Simulation summary

According to PBEsol, Ga_Si in MoGeSi (I4mm, tetragonal) (substituted fraction x = 1/9) (remark: doubtful) has a N(E) within ~0.4 eV of E_F of 0.209 states/eV per atom. At the PBEsol level, a neutral Co vacancy (4-fold site) in Hf4Co7Ge6 (Im-3m) (34-atom cell) shows a N(E) within ~0.4 eV of E_F of 0.529 states/eV per atom. At the PBEsol level, CoNi₃Si₈ (R3̄m, rhombohedral) shows a N(E) within ~0.4 eV of E_F of 0.225 states/eV per atom. According to PBE, Pb_Sn (8-fold site) in shandite Ni₃Sn₂S₂ (substituted fraction x = 1/8) (remark: doubtful) has a N(E) within ~0.4 eV of E_F of 0.474 states/eV per atom. According to r²SCAN, Co₄NiSi₁₀ (C2/m, monoclinic) has a N(E) within ~0.4 eV of E_F of 0.256 states/eV per atom. At the PBE level, Ga_Sb in Hf₃Sb (P6₃/mmc, hexagonal) (substituted fraction x = 1/6) shows a N(E) within ~0.4 eV of E_F of 0.942 states/eV per atom. According to LDA, Zr2NbMoN4 (Pmm2) has a N(E) within ~0.4 eV of E_F of 0.386 states/eV per atom. According to r²SCAN, Sb substituting for Si (next to 5 Pd and 4 Pt) in Pt2Pd4Si3 (Amm2) (8.33% Sb) has a N(E) within ~0.4 eV of E_F of 0.181 states/eV per atom. According to PBE, Ge5Si3C4 (Pm) has a N(E) within ~0.4 eV of E_F of 0.068 states/eV per atom. At the vdW-DF-C09 level, Ir₂PtNiSi₄ (Pm, monoclinic) shows a N(E) within ~0.4 eV of E_F of 0.213 states/eV per atom. At the vdW-DF2 level, ordered Ta₀.₄Nb₀.₆N (P6̄m2, hexagonal) shows a N(E) within ~0.4 eV of E_F of 0.100 states/eV per atom. At the PBEsol level, Ga_Ge (next to 3 Ge and 1 Sn) in SnGeSi (P3m1, trigonal) (substituted fraction x = 1/8) shows a N(E) within ~0.4 eV of E_F of 0.132 states/eV per atom. At the r²SCAN level, Zr₂NbMn₈Al (P3m1, trigonal) shows a N(E) within ~0.4 eV of E_F of 0.941 states/eV per atom, a spin polarisation near the Fermi level of 23.97 % and a maximum spin magnetic moment on a single atom of 2.305 μB. According to r²SCAN, B_C (next to 3 Hf and 3 Zr) in HfZr₄C₂N₃ (Cm, monoclinic) (substituted fraction x = 1/6) has a N(E) within ~0.4 eV of E_F of 0.247 states/eV per atom. At the r2SCAN+D3(BJ) level, C15b Be₅Au shows a N(E) within ~0.4 eV of E_F of 0.140 states/eV per atom. According to PBE, Re_Mo in molybdenum (3.12% Re doping) has a N(E) within ~0.4 eV of E_F of 0.686 states/eV per atom. According to rev-vdW-DF2, TaSi₄C₅ (P3m1, trigonal) has a N(E) within ~0.4 eV of E_F of 0.217 states/eV per atom. At the AM05 level, TiTaMo₂Si₈ (C222, orthorhombic) shows a N(E) within ~0.4 eV of E_F of 0.376 states/eV per atom. At the PBEsol level, Sn_Mo (site 2 of 2) in δ3-molybdenum mononitride (substituted fraction x = 1/16) shows a N(E) within ~0.4 eV of E_F of 0.457 states/eV per atom. At the revTPSS level, Mn₃Fe₃Sb₂P (P6̄, hexagonal) shows a N(E) within ~0.4 eV of E_F of 0.569 states/eV per atom, a spin polarisation near the Fermi level of -15.55 % and a maximum spin magnetic moment on a single atom of 3.194 μB. At the PBE level, neutral V_Se in a sheet of TiSSe (36-site supercell) (remark: doubtful) shows a N(E) within ~0.4 eV of E_F of 0.307 states/eV per atom and a spin polarisation near the Fermi level of 15.42 %. According to PBE, Pt₂CuAl (P4/mmm, tetragonal) has a N(E) within ~0.4 eV of E_F of 0.206 states/eV per atom. At the PBE level, B_O in silver(II) oxide (P4₂/mmc, tetragonal) (25% B doping, -0.8% biaxial strain in the (001) plane) (remark: doubtful: the average over energy may be far from the value at the Fermi level itself, and can even change the other way) shows a N(E) within ~0.4 eV of E_F of 0.279 states/eV per atom. At the r2SCAN+D3(BJ) level, Sb_Mo in MoRe₃S₄Te₄ (R3m, rhombohedral) (substituted fraction x = 1/4) shows a N(E) within ~0.4 eV of E_F of 0.267 states/eV per atom.